WC-type TaC by DFT-r2SCAN => net magnetic moment 0.3 μB per atom
PrZn3P3 in P63/mmc by DFT-PBE (remark: 4f moments left out) => net magnetic moment 0.0 μB per atom
BaCu2GeSe4 in P2/c by DFT-r2SCAN => net magnetic moment 0.0 μB per atom
La2Lu2IrAu3 in Pm by DFT-r2SCAN => net magnetic moment 0.0 μB per atom
Ba1 Cl6 Sr2 in P-3m1, No. 164 by DFT-r2SCAN => net magnetic moment 0.0 μB per atom
Cr1 Cs4 P4 Si1 in P2/m, No. 10 by r²SCAN+rVV10 => net magnetic moment 0.0 μB per atom
Be1 Te1 in Pm-3n, No. 223 by DFT-r2SCAN => net magnetic moment 0.0 μB per atom
Fe2 Na3 O6 in P1, No. 1 by DFT-r2SCAN (remark: the magnetic order is undecided) => net magnetic moment 0.1 μB per atom